## CaFe2O4 (space group Pnma), at 300 K
r2SCAN+U results
κL,a: 6.0 W m-1 K-1
lattice contribution to the b-axis thermal conductivity: 11 W m-1 K-1
c-axis lattice thermal conductivity: 5.5 W m-1 K-1

## MgMn(CO3)2 (space group R-3, rhombohedral), 300 K
r2SCAN+U results
κL,a: 9.0 W m-1 K-1
lattice contribution to the b-axis thermal conductivity: 9.0 W m-1 K-1
c-axis lattice thermal conductivity: 7.5 W m-1 K-1

## CaHfS3 (space group Pnma, orthorhombic), 300 K
r²SCAN results
κL,a: 2.5 W m-1 K-1
lattice contribution to the b-axis thermal conductivity: 2.5 W m-1 K-1
c-axis lattice thermal conductivity: 2.3 W m-1 K-1

## Li14P2O3N6 (space group P-3, trigonal), 600 K
r²SCAN results
lattice thermal conductivity (kL): 3.9 W m-1 K-1
monoisotopic lattice thermal conductivity: 4.0 W m-1 K-1
κph with boundary scattering for 100 nm grains: 3.6 W m-1 K-1
thermal diffusivity of the lattice: 0.94 mm²/s
CV: 4.19 MJ/(m³ K)
Cv-weighted anharmonic phonon linewidth as % of frequency: 5.1

## CdI2-type MnI2, 300 K
r2SCAN+U+rVV10 results
lattice thermal conductivity (kL): 1.9 W m-1 K-1
monoisotopic lattice thermal conductivity: 1.9 W m-1 K-1
κph with boundary scattering for 100 nm grains: 1.5 W m-1 K-1
thermal diffusivity of the lattice: 1.6 mm²/s
CV: 1.20 MJ/(m³ K)
Cv-weighted anharmonic phonon linewidth as % of frequency: 3.9

## SnSi2O6 (space group C2/c), at 600 K
r²SCAN results
κL,a: 5.2 W m-1 K-1
lattice contribution to the b-axis thermal conductivity: 5.6 W m-1 K-1
c-axis lattice thermal conductivity: 7.9 W m-1 K-1

## SmRhO3 (space group Pnma), at 300 K
r²SCAN results
lattice thermal conductivity (kL): 7.4 W m-1 K-1
monoisotopic lattice thermal conductivity: 7.5 W m-1 K-1
κph with boundary scattering for 100 nm grains: 5.1 W m-1 K-1
thermal diffusivity of the lattice: 2.7 mm²/s
CV: 2.74 MJ/(m³ K)
Cv-weighted anharmonic phonon linewidth as % of frequency: 1.7

## CdS (space group R3m), at 300 K
r2SCAN+rVV10 results
κL,a: 9.3 W m-1 K-1
lattice contribution to the b-axis thermal conductivity: 9.3 W m-1 K-1
c-axis lattice thermal conductivity: 9.8 W m-1 K-1
experiment: CdS (greenockite, P63mc): thermal conductivity 14 W/(m K) (in the basal plane); CdS (wurtzite, P63mc): thermal conductivity 0.2 W/(cm K) (along c)

## BaLaAgO3 (space group P2_1/m, monoclinic), 300 K
r²SCAN results
lattice thermal conductivity (kL): 2.2 W m-1 K-1
monoisotopic lattice thermal conductivity: 2.2 W m-1 K-1
κph with boundary scattering for 100 nm grains: 1.8 W m-1 K-1
thermal diffusivity of the lattice: 1.2 mm²/s
CV: 1.79 MJ/(m³ K)
Cv-weighted anharmonic phonon linewidth as % of frequency: 3.6

## cubic YOF (space group F-43m), at 600 K
r²SCAN results
lattice thermal conductivity (kL): 6.6 W m-1 K-1
monoisotopic lattice thermal conductivity: 6.6 W m-1 K-1
κph with boundary scattering for 100 nm grains: 5.3 W m-1 K-1
thermal diffusivity of the lattice: 2.2 mm²/s
CV: 3.03 MJ/(m³ K)
Cv-weighted anharmonic phonon linewidth as % of frequency: 5.3

## CrSeS (space group P6_3mc, hexagonal), 300 K
r2SCAN+rVV10 results
lattice thermal conductivity (kL): 30 W m-1 K-1
monoisotopic lattice thermal conductivity: 32 W m-1 K-1
κph with boundary scattering for 100 nm grains: 14 W m-1 K-1
thermal diffusivity of the lattice: 15 mm²/s
CV: 1.98 MJ/(m³ K)
Cv-weighted anharmonic phonon linewidth as % of frequency: 0.48

## CoSF (space group P2/m), at 300 K
r²SCAN results
lattice thermal conductivity (kL): 8.5 W m-1 K-1
monoisotopic lattice thermal conductivity: 8.5 W m-1 K-1
κph with boundary scattering for 100 nm grains: 6.2 W m-1 K-1
thermal diffusivity of the lattice: 3.2 mm²/s
CV: 2.69 MJ/(m³ K)
Cv-weighted anharmonic phonon linewidth as % of frequency: 1.6